Simulation summary

Task: estimate the rev-vdW-DF2 result for gaseous Ni(C7H14NS2)2 (C7H14NS2 has SMILES CCCCN(CC)C(=S)[S-]) (from the crystal with space group P21/c, 2 formula units per primitive cell).
Answer: smallest harmonic vibrational wavenumber ν̃_min 11 cm⁻¹

Q: What does r2SCAN+rVV10 give for the band of the rock of CH3 bonded to C (mixed with the bend of CH bonded to two C and Ru; 2 modes per cell) at the reacting site after the step Ru(EtCp)2 → C14H17Ru* + H* (Ru(EtCp)2 dissociates at a C-H bond of an ethyl's CH3) on bare iridium (111) substrate (supercell cross-section 1.0 nm²) (remark: such values missed their lab check in r2SCAN+rVV10; the product may have lower forms)?
A: The ω_harm (intensity-weighted mean) is 1066 cm⁻¹.

Task: estimate the r2SCAN meta-GGA result for C interstitial near the nitrided SiO₂/4H-SiC interface on the polar faces (5.5 Å into the amorphous SiO2 from interface 1, the Si face, (0001), of 4H-SiC against nitrided SiO2, bonded to 1 O + 1 Si at charge +2, bonded to 1 O + 2 Si at charge -1) (remark: one site in one model; includes a wider rearrangement of the stack; the same calculation in HSE06 missed its lab check).
Answer: U_eff = E(q+1) + E(q−1) − 2E(q) at q = +1 -0.59 eV

Task: estimate the r2SCAN+rVV10 result for one In atom on defective free-standing monolayer 1H-MoS₂ (a single V_S in the upper face) under 2% biaxial tension (remark: this method missed its lab check; the top is a crossing of two electronic states).
Answer: transition-state energy relative to the isolated atom, for passage through the sheet 2.87 eV, formation energy of the pass-through transition state, referenced to bulk In 5.51 eV and transition-state energy for passing through the sheet, relative to an adatom on the pristine sheet 4.59 eV

Q: What does DD-PBE0 on HSE06 geometries give for the carbon-zirconium pair (C_O–Zr_Hf) in HfO₂ (Pca2₁, no. 29) (charge +1, spin 1/2, on the O site with 4 Hf at a mean 2.18 Å, about C1 symmetry, nucleus: Zr with 7 O at 1.97 to 2.80 Å and 1 C at 2.25 Å, part of the defect, 2.25 Å from the atom with the most spin) (remark: the electron may be partly the host's own)?
A: The ⁹¹Zr quadrupole coupling constant CQ is 49.5 MHz and the Voronoi atomic spin population ρ is 0.001 electrons.

Q: What does DFT-LDA give for a CaTiO₃-based perovskite alloy with 4 Bi on the Ca sublattice and 4 Sc on the Ti sublattice per 8 formula units (one SQS, stress-free, space group Cc, pseudocubic axes a ≤ b ≤ c, single domain at 0 K and fixed strain) (remark: the same calculation in r2SCAN+rVV10 missed its lab check; the perovskite cell's tilts and polarity may come from its cation order; the cell is polar, so this may be a frozen ferroelectric's response; r2SCAN+rVV10 overestimates undoped CaTiO3's permittivity)?
A: The lowest principal static dielectric constant is 45.9, the second-largest principal static dielectric constant is 46.0 and the highest principal value of the static permittivity tensor is 55.9.

Task: estimate the r2SCAN+rVV10 result for a free-standing (-111) film of 6 cation layers cut from monoclinic (P21/c) ZrO2 (bare, doped with 1 Al for Zr and 1 F for O per 44 Å² cell, dopants in the second cation layer) (remark: not checked against measurements; the k-mesh can miss a band edge).
Answer: ionization energy of the surface near the dopants 6.89 eV, IP (far surface) 6.84 eV, EEA at the dopant-side face 2.98 eV, electron affinity (EA) at the face farther from the dopants 2.93 eV and calculated band gap (counting any surface states) 3.91 eV

Task: estimate the PBEsol ΔSCF on HSE06 geometries result for a Hf atom (bonded to 6 O at 2.04 to 2.17 Å; 2.2 Å from the defect's centre; 6.2 Å into the monoclinic HfO2 from the other interface) at an O vacancy (charge +1; spin moment 1 μB; 5.9 Å into the monoclinic HfO2 from the interface) in a stack of monoclinic HfO2(001) on amorphous SiO2 (remark: atoms' shifts narrowly missed their lab check; one small model of the interface; includes a move of the unpaired electrons, which photoemission may not show; the frozen core made Hf's shifts 21% too large in test molecules).
Answer: final-state contribution to the Hf 4f core-level shift relative to the average line inside defect-free monoclinic HfO₂ -0.27 eV

Q: What does HSE06 (partly with r2SCAN force constants) + T-matrix and Boltzmann transport give for a bismuth dopant on a magnesium site in MgO (Fm3̄m, no. 225) (defects of charge +3 at 1 × 10²⁰ cm⁻³, no scattering by free electrons or holes) (remark: the same calculation in r2SCAN missed its lab check on dopants that give free carriers)?
A: The phonon thermal conductivity at 300 K with the defect's mass mismatch but unchanged force constants is 41.7 W/(m K).

Task: estimate the G0W0@ωB97X-D3(BJ)//ωB97X-D3(BJ) result for gaseous CFClBrI (name: bromochlorofluoroiodomethane).
Answer: electron binding energy of occupied level 7, numbered downward from the highest with degenerate levels taken together 14.3 eV, electron binding energy of occupied level 8, numbered downward from the highest with degenerate levels taken together 17.6 eV and electron binding energy of occupied level 9, numbered downward from the highest with degenerate levels taken together 18.0 eV

Q: What does r2SCAN meta-GGA give for interstitial H near the interface of SiO2 on Ge(001) (1.0 Å into the amorphous SiO2 from interface 2, bonded to 1 O at charge +1, bonded to 1 Ge at charge -1, Fermi level at the VBM of Ge, against H2 molecules) (remark: one site in one model; not checked against measurements)?
A: The defect formation energy in charge state +1 is 0.49 eV.

Task: estimate the r2SCAN ΔSCF result for a metal with a share of the trapped electrons at interstitial H (charge -1; with two electrons trapped on metals) in amorphous phase of In-Ga-Zn-O with 2:1:2 cation stoichiometry (remark: not checked against measurements; a learned potential made the glass; most sites may ionize in a larger cell; some sites aren't minima in HSE06; most sites include a lasting rearrangement of the glass; most sites are probably less stable than at charge +1).
Answer: dispersion (1 s.d.) of indium 3d core-level shifts among the 34 such sites occupied by indium 0.24 eV